First-principles data

crystal  case  method  shortest Ge-N separation between the reactant's central atom and its leaving ligand [angstrom]  maximum Ge-N distance to the leaving ligand in the reactant [angstrom]  total Wiberg-Mayer bond order to the leaving ligand  relaxed force constant of the breaking bond [N/m]  total Bader charge of the departing ligand in the reactant complex [e]  electronic dissociation energy to unrelaxed fragments [kJ mol⁻¹]
the gas-phase reaction GeMe3(Me-amd) → GeMe3 + Me-amd  Me-amd: N,N'-dimethylacetamidinato  PBE0-D3(BJ)  1.885  2.808  0.80  282  -0.60  358